triclinic C$_{17}$H$_6$F$_4$I$_2$N$_2$O (space group P$\bar{1}$, no. 2) was studied in r2SCAN+rVV10, where its per-atom electron population of the occupied C(2p) states equals 2.6, its centroid of the occupied C 2p PDOS (E$_{VBM}$ = 0) equals -5.23 eV, its per-atom electron population of the occupied H(1s) states equals 0.7, its centroid of the occupied H 1s PDOS (E$_{VBM}$ = 0) equals -5.87 eV, its per-atom electron population of the occupied O(2p) states equals 4.6 and its centroid of the occupied O 2p PDOS (E$_{VBM}$ = 0) equals -3.84 eV.

tetragonal YCuOS (space group P4/nmm, no. 129) was studied in r2SCAN, where its S quadrupolar coupling constant C$_Q$ (absolute value) equals 1.05 MHz and its highest ν$_{NQR}$(S) equals 0.523 MHz.

Within r2SCAN+rVV10, Rb2TcBr4F2 (space group C2/m) is found to have an electron density-of-states effective mass of 12 m_e, a N$_C$ (300 K) of 1.1e+21 cm^-3, a spacing of the two lowest conduction bands in the spin channel of the CBM of 0.46 eV, a m$_h$* of 4.7 m_e, a density of states effective mass of holes of 5.4 m_e and a valence-band effective DOS at 300 K of 3.1e+20 cm^-3.

Within r2SCAN, monoclinic PbPt(SO$_4$)$_2$ (space group C2/m, no. 12) is found to have a b-axis hole effective mass of 1.5 m_e and a hole effective mass along c of 6.2 m_e.

K2TiSi6O15 (space group P-1) was studied in r2SCAN, where its rigidity modulus equals 41.8 GPa, its E equals 105 GPa, its Poisson's coefficient ν equals 0.26, its density ρ equals 2.78 g/cm³, its bulk modulus of elasticity equals 66.9 GPa and its universal anisotropy index A^U equals 1.0. When it is measured, the density is 2.76 g/cm³ (davanite, measured specific gravity).

Within r2SCAN shifted to the HSE06 gap, rhombohedral Rb$_2$YIO$_6$ (space group R$\bar{3}$m, no. 166) is found to have a direct-transition absorption onset at α = 1 × 10⁴ cm⁻¹ of 4.63 eV, a computed energy difference ΔE (absorption onset minus band gap) of 0.68 eV, a direct-transition absorption onset at α = 10 × 10⁴ cm⁻¹ of 4.99 eV, an α$_{direct}$ at λ = 589 nm of 0.00 per μm and an ideal solar cell efficiency η (thickness L = 0.5 μm, direct absorption) of 0.0 %.

Within r2SCAN+rVV10, C2H8Hg3NSb3Se8 (space group Aem2) is found to have a computed direct band gap with SOC of 1.90 eV.

cubic ordered InAs$_{0.25}$P$_{0.75}$ (space group P$\bar{4}$3m, no. 215) was studied in r2SCAN+rVV10, where its rigidity modulus equals 32.4 GPa, its E equals 83.9 GPa, its Poisson's coefficient ν equals 0.29, its density ρ equals 4.98 g/cm³, its bulk modulus of elasticity equals 67.9 GPa and its universal anisotropy index A^U equals 0.68.

orthorhombic PS$_2$F (space group Pnna, no. 52) was studied in r2SCAN+rVV10, where its hull distance equals 112 meV/atom, its atomisation energy per atom equals 3.54 eV/atom and its density ρ equals 2.24 g/cm³.

monoclinic KPbMnCl$_5$ (space group C2/c, no. 15) was studied in r2SCAN+U+rVV10, where its hull distance equals 87 meV/atom, its density ρ equals 3.22 g/cm³ and its DFT+SOC formation energy equals -1.594 eV/atom.

Within r2SCAN+U shifted to the HSE06 gap, TiTa3(PO4)6 (space group P1) is found to have a refractive index in the long-wavelength limit of 1.74, a high-frequency dielectric constant ε$_∞$ of 3.04, a refractive index at 589 nm of 1.86, a Δn(λ → ∞) of 0.011, a refractive-index anisotropy at 589 nm of 0.102 and a direct-transition absorption onset at α = 1 × 10⁴ cm⁻¹ of 2.11 eV.

MAB phase Mo$_2$AlB$_2$ was studied in r2SCAN, where its absorptive part of the interband relative permittivity at 3 eV equals 23 and its absorptive part of the interband relative permittivity at 5 eV equals 10.

Within r2SCAN, orthorhombic LaPr$_2$SmO$_4$Se$_3$ (space group Amm2, no. 38) is found to have a b-axis hole effective mass of 0.44 m_e, a m*$_h$,a of 1.2 m_e and a hole effective mass along c of 3.3 m_e.

monoclinic YSnTe$_3$ (space group C2/m, no. 12) was studied in r2SCAN+rVV10, where its real permittivity ε′ at 633 nm equals 18 and its ε$_2$ at 633 nm equals 13.

cubic Fr$_2$LiMoBr$_6$ (space group Fm$\bar{3}$m, no. 225) was studied in r2SCAN+U+rVV10, where its electron effective mass equals 1.00 m_e.

Within r2SCAN, monoclinic Ca$_3$Rh$_2$Si$_4$ (space group C2/m, no. 12) is found to have a per-atom electron population of the occupied Rh(4d) states of 8.5, a Rh 4d-band center vs. E$_F$ (occupied states) of -3.23 eV, a per-atom electron population of the occupied Si(3p) states of 3.2 and a Si 3p-band center vs. E$_F$ (occupied states) of -3.05 eV.